compound  space group  theory  theoretical SOC-corrected band gap [eV]
K3Sr3OsO8  R-3m  r2SCAN  0.00
TaPd8  I4/mmm  r2SCAN  0.00